Simulation summary

According to DFT-LDA, BiSb7 [R3m] has an elastic stiffness constant C44 of 34.94 GPa, a Poisson's ratio ν_H in the Hill approximation of 0.256, a polycrystalline longitudinal sound velocity of 3.394 km/s, an aggregate shear-wave velocity V_S of 1.945 km/s and a Debye temperature from elastic wave velocities of 205.6 K.